DFT results

Sr3Nb2O7 (space group I4/mmm) was studied in DFT-r2SCAN, where its ρ_calc equals 5.55 g/cc, its energy relative to competing phases equals 12 meV per atom, its atomization energy per atom equals 6.25 eV per atom and its electronic density of states at the Fermi level N(EF) equals 0.21 per eV per atom.
Within DFT-r2SCAN, a (001)-oriented KSc4S6 surface (space group P2/m) is found to have a surface energy γ of 0.2 J/m².
Li7AgGa8Te16 (space group P-4) was studied in DFT-r2SCAN, where its modulus of elasticity in shear equals 15 GPa and its elastic modulus (E) equals 39 GPa.
Within DFT-r2SCAN, Ni10Ir5OsTe32 (space group C2/m) is found to have a ρ_calc of 8.32 g/cc, an energy relative to competing phases of 17 meV per atom, an atomization energy per atom of 3.64 eV per atom and an electronic density of states at the Fermi level N(EF) of 0.37 per eV per atom.